Calculated properties

r²SCAN+U+rVV10 shifted to the HSE06 gap predicts that K2TlMnCl8 in P-1 has a calculated onset–gap separation (E_onset − E_gap) of 0.19 eV, a photon energy at which the direct absorption coefficient reaches 10 μm⁻¹ of 4.19 eV, a direct absorption coefficient at 589 nm of 0.17 per μm and a η_max of an ideal 0.5 μm thick solar cell (direct transitions only) of 13.9 %.
r²SCAN+rVV10 predicts that Bi2Pb2Te5 in P-3m1, trigonal has a shear modulus of 14.6 GPa, a Young's modulus of 37.6 GPa, a Poisson's ratio (μ) of 0.29, a density of 7.70 g/cm³, a bulk modulus (K) of 27.5 GPa and a universal anisotropy index (5G_V/GR + KV/KR − 6) of 2.6. Experimentally, Bi2Pb2Te5 (Pb2Bi2Se5 type, P-3m1) has a density of 8.1 g/cm³ (film, from lattice parameters, electron diffraction).
r²SCAN predicts that Sn4AgRh in I4/mcm, tetragonal has a mean Bader basin volume V_Bader of Rh of 19.2 Å3, a mean Bader basin volume V_Bader of Ag of 19.2 Å3 and a mean Bader basin volume V_Bader of Sn of 23.0 Å3.
r²SCAN predicts that ordered Sr0.5Ca0.5In0.5Al0.5 in F-43m, cubic has a DOS at EF of 0.50 per eV per atom.
r²SCAN gives YGd3O6 in R-3, rhombohedral an average net Bader charge per Gd atom of 2.12 e, an average net Bader charge per Y atom of 2.20 e and an average net Bader charge per O atom of -1.43 e.
r²SCAN gives AuLa3C in P21/m, monoclinic a ρλ figure of merit along the worst transport axis of 26.7 ×10⁻¹⁶ Ω m².
r²SCAN predicts that GaMnCrV in F-43m, cubic has a λ at the reflectance dip of 610 nm and a reflectance at the local minimum of the reflection spectrum of 48 %.
r²SCAN gives Sc6SiAs2Se3 in C2/m, monoclinic a shortest Sc–Si distance of 2.65 Å, a shortest Sc–As distance of 2.69 Å and a shortest Sc–Se distance of 2.78 Å.